Simulation summary

Crystal  Space group  System  Functional  Remark  Result
LiZrNbAg  Pmm2  biaxial ε∥ = +1%, (100) plane  GGA-PBE  doubtful  total energy per atom referenced to zero strain 1.671 meV/atom
NbSiC2  P3m1  +1.5% [1-100] uniaxial strain  GGA-PBEsol  -  average strain perpendicular to the loading direction -0.341 %
ordered Mg0.625Zn0.375S  R3m  pressurized to 10 GPa  GGA-PBE  -  change in cell volume -9.871 %
LuNi2Si2  I4/mmm  -3% (001) biaxial strain, out-of-plane dimension fixed  PET-MAD-S 1.6 (machine-learned potential)  without LO-TO splitting  ω_max(Γ) 440 cm⁻¹
La2FeCoO6  P-1  -  GGA-PBEsol  -  atomic volume 11.2 Å³/atom
Ga2AlBN4  Pm  biaxial ε∥ = -1%, (001) plane  DFT-LDA  -  total energy per atom referenced to zero strain 2.945 meV/atom; average in-plane stress (tensile positive) -5.051 GPa
NiAgAl2  R-3m  -  revTPSS  doubtful  electronic density of states near the Fermi level (within about 0.2 eV) 0.354 states/eV per atom
ScGaN2  P3m1  -  GGA-PBEsol  without LO-TO splitting  ω_max(Γ) 617 cm⁻¹
CuPt-ordered Ga0.5Al0.5As  -  +0.75% [0001] uniaxial strain  PET-OMat-S+D3(BJ) (machine-learned potential)  -  atomic volume 23.0 Å³/atom
CrWFe2Ga4Ge4  I-42m  -  DFT-LDA  -  formation energy per atom -0.06 eV per atom
Au5Ag2  R-3m  -  GGA-PBE  -  atomic volume 17.9 Å³/atom
ordered In0.5Sc0.25Al0.25N  Pm  -  GW (G0W0 from PBE)  -  theoretical bandgap energy 1.70 eV